First-principles data

With hybrid DFT (HSE06), we obtain for O interstitial near the m-HfO₂(001)/a-SiO₂ interface (5.1 Å into the monoclinic HfO2 from interface 2, bonded to 3 Hf + 1 O at charge +2, bonded to 3 Hf at charge -2) (remark: one site in one model; a metastable level; the defect moves or rebonds away from this site; this method missed its lab check; includes rebonding) a vertical trap level, charge +1 to 0, above the monoclinic HfO₂ valence band edge of 2.64 eV, an ionic relaxation energy in charge state 0 after a vertical transition from charge state +1 of 1.83 eV and an offset ΔQ of the potential energy minima in the configuration coordinate diagram, +1/0 of 17.9 amu^½ Å.